First-principles data

With transition-state theory on optB88-vdW//r²SCAN+rVV10, we obtain for the reaction [CHO2]* + MoCl5 → Cl* + [CHO2]MoCl4* at a full inhibitor layer of HCOOH (bound by HCOOH + OH* → CHO2* + H2O; 4.5 per nm²), less one molecule per cell, on amorphous Al2O3 with 7.2 OH per 100 Å² of surface (1.11 nm² surface unit cell, gas-phase pressure of 10 Pa) (remark: not checked against measurements; one patch of a glass that a learned potential made; the slab has a lower form; with estimated vibrations) a log10 k_fwd (k_fwd in s⁻¹, adsorbed reactant) at 400 °C of 1.9.